Calculated properties

| Compound | Symmetry | Case | Theory | Result |
|---|---|---|---|---|
| CoAl2 | P-3m1 | at a pressure of 2 GPa | PBEsol | mean density of states in a window of roughly ±0.2 eV centred on EF 0.612 states/eV per atom; electron spin polarization in an energy window around EF -2.20 %; max. atomic spin moment ms 0.402 μB |
| Ti2CrFe | P4/mmm | using the V2CrFe cell parameters | PBE | mean density of states in a window of roughly ±0.2 eV centred on EF 0.900 states/eV per atom; ⟨vF⟩ 4.033 10⁵ m/s |
| Tl2SbBr | P-6m2 | - | r²SCAN+rVV10 | mean density of states in a window of roughly ±0.2 eV centred on EF 0.221 states/eV per atom |
| VTaO4 | Cmmm | under biaxial strain of -1% in the (100) plane | LDA | mean density of states in a window of roughly ±0.2 eV centred on EF 0.572 states/eV per atom; electron spin polarization in an energy window around EF 88.01 %; max. atomic spin moment ms 1.661 μB |